First-principles data

X2-yttrium orthosilicate, +1% (001) biaxial strain | DFT-r2SCAN (remark: doubtful) | hole mass (harmonic mean over directions): 2.152 m_e
HfWO4 in P4/nmm, +2% biaxial strain in the (001) plane | DFT-PBEsol | volume: 10.5 Å³ per atom